## HCOOH adsorbed on Co(0001)
rev-vdW-DF2 results
nearest surface Co distance from adsorbate O: 2.05 angstrom
maximum O-C bond length within the adsorbate: 1.31 angstrom
C-H bond length of the adsorbed species: 1.10 angstrom
O-H bond length of the adsorbed species: 1.02 angstrom